First-principles data

compound, space group, system, experiment, theory, remark, result
SnCd2S2Se, P3m1, "neutral tin vacancy (VSn), 24-atom cell", -, LDA, -, calculated gap between filled and empty levels 0.000 eV
Ba2InGa7, P-4m2, "neutral Ba vacancy, 30-atom cell", -, PBEsol, -, density of states within about 0.4 eV of the Fermi level 0.308 states/eV per atom
Cr4V5 (110), I4/mmm, 18.4 Å film, -, mBEEF, doubtful: it includes the strain energy of another functional's geometry, surface energy 2.91 J/m2
Ta3ZrCa3N8, R-3m, "neutral calcium vacancy (VCa), 30-atom cell, from the pure elements", -, PBEsol, -, defect formation energy 3.23 eV
Ga2TeSe, P63mc, "2D sheet, 3 layers", -, LDA, -, hole mass (harmonic mean over directions) 1.654 m_e
CaSrNH, Imma, -, -, PET-OMAD-S (machine-learned potential), -, shear modulus (Hill average) 51.56 GPa; Young's modulus (Hill average) 117.8 GPa; highest zone-centre vibration of the computed cell 853.5 cm⁻¹; energy of mixing from Sr2NH and Ca2NH in the Fd-3m structure 18.96 meV/atom; Poisson's ratio (Hill average) 0.142; longitudinal speed of sound in a polycrystal 6.027 km/s
TlHg2AgS4, I-42m, -, -, SCAN+rVV10, -, energy of formation -0.20 eV/atom
GaRh2CaSi (100), P4/nmm, 6.2 Å film, -, HSE06, -, density of states within about 0.2 eV of the Fermi level 0.349 states/eV per atom
Zn2Cd2S3Se, R3m, -, -, r²SCAN+D4, -, hole mass (harmonic mean over directions) 0.372 m_e
InAu3CuSb, R3m, -, -, r²SCAN, -, density 12.78 g/cm³; mean distance to the nearest neighbour 2.807 Å; lattice constant a 5.583 Å; lattice constant c 12.87 Å; mean distance from Cu to its 6 nearest neighbours 2.683 Å; mean distance from Au to its 6 nearest neighbours 2.755 Å
Ta2As3P, C2/m, "lead at the arsenic position (PbAs) (8-fold site), 1 in 18", -, HSE06, -, density of states within about 0.4 eV of the Fermi level 0.153 states/eV per atom
In2Hf4BN (10-10), P-3m1, 5.8 Å film, -, r²SCAN, -, mean distance to the nearest neighbour 2.448 Å; distance between the film's outermost nuclei 6.975 Å; shortest distance between two atoms 2.171 Å
PuLa2B6C3, R-3m, -, -, r²SCAN, not the ground state, volume 12.6 Å³/atom
hexagonal Cu3P, -, "neutral copper vacancy (VCu) (site 3 of 4), 24-atom cell, P-rich", -, PBEsol, -, defect formation energy -0.22 eV
Ni3Mn (0001), P63/mmc, 4.0 Å film, -, PBEsol+SOC, doubtful, density of states within about 0.2 eV of the Fermi level 1.096 states/eV per atom
stannite HgCu2GeS4, -, "tantalum at the germanium position (TaGe), 1 in 4", "undoped HgCu2GeS4 (high-temperature orthorhombic, Pmn21): band gap = 1.6 eV", revTPSS, -, calculated widest gap near the Fermi level 0.235 eV; calculated gap between filled and empty levels 0.000 eV
CoCaSi (100), P4/nmm, 17.4 Å film, -, MS-PBEl, -, work function 3.24 eV
Hf5CdSi4, P4/m, middle pair, -, LDA, -, density of states within about 0.4 eV of the Fermi level 0.430 states/eV per atom
inverse Heusler CoFe2Ge, -, -, -, r²SCAN+rVV10, -, calculated band gap 0.00 eV
FeLiCsS2, Cmme, "bromine at the sulfur position (BrS), 1 in 12", -, N12, doubtful, calculated widest gap near the Fermi level 0.257 eV
ZrMgN2 (001), Pnma, 11.1 Å film, -, LDA, doubtful: it includes the strain energy of another functional's geometry, surface energy 1.68 J/m2
chalcopyrite InCuSe2, -, "zinc at the copper position (ZnCu), 1 in 10", -, r²SCAN, doubtful, substitution energy -0.06 eV
RuTi2B2, P4/mbm, -, -, HISS, -, density of states within about 0.2 eV of the Fermi level 0.113 states/eV per atom
MgSc2Zn, Fm-3m, -, -, r²SCAN, -, lattice constant a 6.907 Å